[PBEsol] Ge: germanium with 2 O and 1 Si added, structure d9c1de: energy from the start = 0.39 eV
[r²SCAN] AlN: AlN with 1 Ge, 1 O and 1 H added, and 1 Al and 2 N removed, structure 708ad9: energy from the start = -1.37 eV
[PBEsol] Si: the Si(001) surface with 2 O and 4 H added, and 2 Si removed, structure 32ce5d: energy from the start = 0.51 eV
[PBEsol] MoS2: monolayer MoS2 with 3 H added and 1 S removed, structure 6ec1e9: energy from the start = -0.93 eV
[r²SCAN] SiC: 4H-SiC with 1 C, 1 N and 1 O added, and 2 Si removed, structure 4d6391: energy from the start = -0.64 eV
[PBEsol] ZrO2: monoclinic ZrO2 with 1 C and 2 Y added, and 2 Zr removed, structure 6db395: energy from the start = -0.28 eV
[PBEsol] InSe: monolayer InSe with 3 O and 1 Se added, structure a10cf1: energy from the start = -5.71 eV
[PBEsol] SiO2: α-quartz with 1 B and 2 N added, and 1 O and 1 Si removed, structure a84376: energy from the start = -1.59 eV
[r²SCAN] HfO2: the (−111) surface of monoclinic HfO2 with 1 N, 1 O and 2 H added, structure ddb501: energy from the start = -0.15 eV
[r²SCAN] Al2O3: α-Al2O3 with 1 Hf and 1 Mg added, and 3 Al removed, in charge state −1, structure 934268: energy from the start = -0.25 eV
[PBEsol] TiN: the TiN(001) surface with 1 Hf, 1 N and 2 H added, structure 83aded: energy from the start = 0.29 eV
[PBEsol] GaN: GaN with 1 C, 1 Mg and 1 H added, and 1 Ga and 1 N removed, in charge state −1, structure 44299a: energy from the start = -0.40 eV
[PBEsol] C: diamond with 1 C and 3 H added, in charge state +1, structure 272855: energy from the start = 0.64 eV
[r²SCAN] BN: monolayer hexagonal BN with 1 Al and 4 C added, and 1 B removed, structure e04f4b: energy from the start = -8.41 eV
[PBEsol] InAs: the InAs(110) surface with 1 O and 1 Si added, structure f61d92: energy from the start = 1.04 eV